First-principles data

Task: estimate the DFT-r2SCAN result for Pd$_{5}$V$_{4}$ (No. 139).
Answer: maximum spin moment within an atomic sphere 1.54 Bohr magnetons and energy of the lowest competing magnetic order relative to the lowest altermagnetic order -109 meV per magnetic atom

Q: What does r2SCAN+rVV10 give for PaBaCs$_{2}$Se$_{4}$ (No. 10)?
A: The maximum spin moment within an atomic sphere is 0.98 Bohr magnetons.

Task: estimate the r2SCAN+U result for NiTlRb$_{2}$F$_{6}$ (No. 148).
Answer: maximum spin moment within an atomic sphere 1.70 Bohr magnetons

Task: estimate the r2SCAN+U result for Y-114 (No. 36).
Answer: maximum spin moment within an atomic sphere 2.77 Bohr magnetons and energy of the lowest competing magnetic order relative to the lowest altermagnetic order -11 meV per magnetic atom
When BaYCo4O7 (orthorhombic Pbn2_1, Pna21) is measured, the ordered moment is 2.19 μB (for Co, 2 K, Co in kagome layers, neutron diffraction).

Q: What does r2SCAN+U give for Na2ZnU2(C2O4)6·4H2O (P-1)?
A: The maximum spin moment within an atomic sphere is 1.75 Bohr magnetons.

Task: estimate the DFT-r2SCAN result for RuAlSr$_{2}$O$_{6}$ (No. 225).
Answer: maximum spin moment within an atomic sphere 1.48 Bohr magnetons

Q: What does DFT-r2SCAN give for Y2MnIr2 (Immm)?
A: The maximum spin moment within an atomic sphere is 3.87 Bohr magnetons.

Task: estimate the r2SCAN+rVV10 result for Ni2MnTe6 (C2/m).
Answer: maximum spin moment within an atomic sphere 3.63 Bohr magnetons